Computed values

compound & symmetry & system & theory & remark & result \\
\hline
KHI$_{2}$ & #166 & - & RPA@r²SCAN & - & energy of formation -0.89 eV/atom \\
GeCl$_{3}$F$_{3}$Si & #12 & - & r²SCAN+D3(BJ) & - & mean distance from the Ge site to its 3 nearest neighbours 1.718 Å \\
Ta$_{8}$Te$_{3}$ & #166 & - & r²SCAN+rVV10 & - & volume 19.7 Å³/atom \\
Zn$_{6}$IrEuBa & #156 & - & PET-OMat-S (machine-learned potential) & doubtful: it relaxed to a cell whose proportions differ from the given one's by over 8% & energy of formation -0.22 eV/atom \\
Cu$_{4}$Sc$_{3}$ & #139 & -0.8% equibiaxial strain in (001) & DFT (PBEsol) & - & net moment 0.08 μB/atom \\
HgCd2S2Se & I4mm & - & DFT (r2SCAN) & - & density of states within about 0.2 eV of the Fermi level 0.255 states/eV per atom \\
Pb3GeSe4 & C2/m & - & HISS & - & theoretical band gap 0.50 eV \\
Zr$_{3}$GeN & #63 & - & DFT (PBEsol) & - & elastic Debye temperature 473.8 K \\
Hf2PtNiSi2 & R3m & - & DFT-LDA & - & mean electron mass 1.24 m_e \\
Co$_{3}$Ir$_{3}$Ta$_{2}$ & #6 & - & DFT (r2SCAN) & - & density 17.21 g/cm³; mean distance to the nearest neighbour 2.592 Å; lattice constant a 5.355 Å; lattice constant b 4.309 Å; lattice constant c 5.376 Å; β of the conventional cell 119.8 ° \\
ZnHg$_{2}$Cd$_{3}$Te$_{6}$ & #8 & - & hybrid DFT (HSE06) & - & theoretical band gap 0.98 eV \\
AsAl$_{4}$B$_{3}$N$_{8}$ & #156 & - & evGW@r²SCAN & - & theoretical smallest direct gap 2.988 eV \\